Simulation summary

crystal & symmetry & case & functional & remark & result \\
\hline
InTeBr & P21/c & - & a photodiode's simulation (drift-diffusion, with HSE06's gap and AMSET on r2SCAN's bands) & for evenly absorbed light, since the calculation absorbs none & photodiode bandwidth 0.69 GHz; saturation current density 153.7 A/cm² \\
Rb$_{4}$Hf$_{3}$S$_{14}$ & C2/c & - & a photodiode's simulation (drift-diffusion, with HSE06's gap and AMSET on r2SCAN's bands) & - & photodiode bandwidth 0.72 GHz; bandwidth-efficiency product 0.72 GHz; saturation current density 54.9 A/cm²; quantum efficiency at 266 nm 100 % \\
CeTeO$_{5}$ & C2/c & - & a photodiode's simulation (drift-diffusion, with HSE06's gap and AMSET on r2SCAN's bands) & - & photodiode bandwidth 0.69 GHz; bandwidth-efficiency product 0.69 GHz; saturation current density 86.6 A/cm²; quantum efficiency at 248 nm 100 % \\
Mg2GeO4 & Fd-3m & - & a photodiode's simulation (drift-diffusion, with HSE06's gap and AMSET on r2SCAN's bands) & - & photodiode bandwidth 23.95 GHz; bandwidth-efficiency product 23.95 GHz; saturation current density 2721.4 A/cm²; quantum efficiency at 193 nm 100 % \\
Mg$_{2}$ZnTe$_{3}$ & Cc & wavelength: 355, thickness: 2000, diameter: 80, bias: 5, gap: HSE06, bands: semilocal, shift: 0.58 & a photodiode's simulation (drift-diffusion from r2SCAN+rVV10 and HSE06, with an input set by hand) & with an input set by hand & photodiode bandwidth 9.85 GHz; quantum efficiency at 355 nm 100 %; bandwidth-efficiency product 9.82 GHz; saturation current density 811.4 A/cm² \\
CsBeSbSe$_{3}$ & P2$_{1}$/c & wavelength: 940, thickness: 600, diameter: 5, bias: 1.2, gap: HSE06, bands: hse06 & a photodiode's simulation (drift-diffusion, with HSE06's gap and carriers and r2SCAN+rVV10's spectrum) & for evenly absorbed light, since the calculation absorbs none & photodiode bandwidth 0.48 GHz; saturation current density 148.3 A/cm² \\
Sm$_{2}$Ge$_{2}$O$_{7}$ & C2/m & wavelength: 193, thickness: 2000, diameter: 50, bias: 4.5, gap: HSE06, bands: semilocal, shift: -1.5 & a photodiode's simulation (drift-diffusion from r2SCAN and HSE06, with an input set by hand) & with an input set by hand & photodiode bandwidth 2.11 GHz; quantum efficiency at 193 nm 100 %; bandwidth-efficiency product 2.11 GHz; saturation current density 206.9 A/cm² \\
La$_{2}$Si$_{3}$O$_{9}$ & P6$_{3}$/m & - & a photodiode's simulation (drift-diffusion, with HSE06's gap and AMSET on r2SCAN's bands) & for evenly absorbed light, since the calculation absorbs none & photodiode bandwidth 0.21 GHz; saturation current density 72.7 A/cm² \\
NbICl$_{3}$ & Immm & - & a photodiode's simulation (drift-diffusion, with HSE06's gap and AMSET on r2SCAN's bands) & - & photodiode bandwidth 0.10 GHz; bandwidth-efficiency product 0.10 GHz; saturation current density 3.4 A/cm²; quantum efficiency at 355 nm 100 % \\
Sr$_{5}$NbN$_{5}$ & Pbcm & - & a photodiode's simulation (drift-diffusion, with HSE06's gap and AMSET on r2SCAN's bands) & - & photodiode bandwidth 2.60 GHz; bandwidth-efficiency product 2.60 GHz; saturation current density 194.2 A/cm²; quantum efficiency at 355 nm 100 % \\
LiLa(CN$_{2}$)$_{2}$ & P2$_{1}$/m & - & a photodiode's simulation (drift-diffusion, with HSE06's gap and AMSET on r2SCAN's bands) & - & photodiode bandwidth 0.71 GHz; bandwidth-efficiency product 0.71 GHz; saturation current density 51.19 A/cm²; quantum efficiency at 193 nm 100 % \\
ZrSnSe$_{4}$ & P-3m1 & wavelength: 780, thickness: 2000, diameter: 20, bias: 3, gap: HSE06, bands: semilocal & a photodiode's simulation (drift-diffusion, with HSE06's gap and AMSET on r2SCAN's bands) & for evenly absorbed light, since the calculation absorbs none & photodiode bandwidth 2.47 GHz; saturation current density 874.5 A/cm² \\
monoclinic Li2SnO3 & C2/c & - & a photodiode's simulation (drift-diffusion, with HSE06's gap and AMSET on r2SCAN's bands) & - & photodiode bandwidth 4.27 GHz; bandwidth-efficiency product 4.27 GHz; saturation current density 544.5 A/cm²; quantum efficiency at 193 nm 100 % \\
Ca$_{5}$Au$_{2}$N$_{4}$ & P4/ncc & - & a photodiode's simulation (drift-diffusion, with HSE06's gap and AMSET on r2SCAN's bands) & - & photodiode bandwidth 0.62 GHz; bandwidth-efficiency product 0.62 GHz; saturation current density 36.3 A/cm²; quantum efficiency at 355 nm 100 % \\
Mg3ZnS4 & Pmn21 & wavelength: 355, thickness: 2000, diameter: 50, bias: 3, gap: HSE06, bands: semilocal & a photodiode's simulation (drift-diffusion, with HSE06's gap and AMSET on r2SCAN's bands) & for evenly absorbed light, since the calculation absorbs none & photodiode bandwidth 1.02 GHz; saturation current density 139.2 A/cm² \\
Ir$_{2}$S$_{3}$ & Pbcn & wavelength: 940, thickness: 600, diameter: 5, bias: 1.2, gap: G0W0, bands: hse06 & a photodiode's simulation (drift-diffusion, with G0W0's gap, HSE06's carriers and r2SCAN+rVV10's spectrum) & for evenly absorbed light, since the calculation absorbs none & photodiode bandwidth 37.05 GHz; saturation current density 23280.1 A/cm² \\